Ag$_2$CuSnS$_4$ (I$\bar{4}$, No. 82) | DFT (LDA) | density of states within about 0.4 eV of the Fermi energy: 0.552 states/eV per atom
Hg$_2$Mg$_4$SSe$_5$ (Cm, No. 8) | MGGAC | calculated energy band gap: 2.20 eV
HfZr3N2 (Amm2), C substituting for N (next to 1 Hf and 5 Zr), 1 in 8 | DFT (r2SCAN) | substitution energy: 1.88 eV
Ru3Ir (P3m1) | DFT (PBEsol) (remark: doubtful: the k-mesh, or the interpolation on it, may be too coarse) | density of states within about 0.4 eV of the Fermi energy: 0.804 states/eV per atom
TiMo7 (P2/m), neutral Mo vacancy (site 2 of 4), 32-atom cell, Mo-rich | PET-OMAD-S (machine-learned potential) | E$_{form}$: 3.16 eV
Mn$_2$Pd$_4$InSn (R$\bar{3}$m, No. 166), neutral Sn-on-Mn antisite defect, periodic cell with 32 atoms | DFT (PBEsol) | average outward relaxation of the first-neighbor shell around the defect: 0.010 angstrom | largest displacement magnitude among host-lattice atoms: 0.073 angstrom
CuAu-I-type PtMn | AM05 (remark: doubtful: the run may have ended in a false, metastable or unconverged electronic or spin state) | density of states within about 0.4 eV of the Fermi energy: 0.659 states/eV per atom
Hf$_2$Ta$_3$NbC$_6$ (P$\bar{1}$, No. 2), neutral C interstitial, 24-atom cell, chemical potentials of the pure elements | PET-MAD-S 1.6 (machine-learned potential) | E$_{form}$: 4.68 eV
GeSi$_3$ (P3m1, No. 156), B-on-Si substitution (site 3 of 6), 1-in-24 replacement | hybrid DFT (HSE06) (remark: doubtful: the k-mesh, or the interpolation on it, may be too coarse) | calculated maximum gap around the Fermi energy: 0.772 eV
Ba$_2$HfMoO$_6$ (Fm$\bar{3}$m, No. 225), Cs-on-Ba substitution, 1-in-8 replacement | DFT (r2SCAN) | a-axis length: 8.241 angstrom | average of the 12 shortest interatomic distances from the doping site: 2.996 angstrom | volumetric strain based on volume per atom: -0.111 %
Sc6Cu5Zn (Cmmm) | SG4 | calculated energy band gap: 0.00 eV
CsHSe, slab cut parallel to the (100) plane, thickness: approx. 10 Å, indexing: ordered cell | DFT (PBEsol) | CBM depth below vacuum: 1.51 eV
SiO$_2$ (P1, No. 1), H-on-O substitution (site 3 of 8), 1-in-32 replacement | DFT (r2SCAN) (remark: doubtful: it includes the strain energy of another functional's geometry) | substitution energy: 6.76 eV
CaYAgS3 (P21/m), (010) surface, 7.8 Å film | hybrid DFT (HSE06) | calculated energy band gap: 2.77 eV
TaW3S2Se6 (Pm), neutral Se-on-W antisite (site 2 of 3), 24-atom cell, from the pure elements | PET-OMat-S (machine-learned potential) (remark: doubtful: it includes the strain energy of another functional's geometry) | E$_{form}$: 3.75 eV
Zn4KP3(11-20) surface (R-3m), t_film = 6.0 Å | hybrid DFT (HSE06) | CBM depth below vacuum: 3.36 eV